Simulation summary

formula, case, theory, remark, ¹⁷O quadrupole coupling C_Q (eQV_zz/h) [MHz]
amorphous InGaZnO4 (cooled at 270 K/ps), "O atom (bonded to 2 In and 2 Zn; 2.54 Å from the defect) at an O vacancy (charge 0; the missing O was bonded to 2 In, 1 Ga and 1 Zn; nearest metals Ga at 1.5 Å, Zn at 2.2 Å, In at 2.3 Å, In at 2.8 Å and Ga at 3.3 Å)", LAK on r²SCAN geometries, such values missed their lab check; a learned potential made the glass, 4.48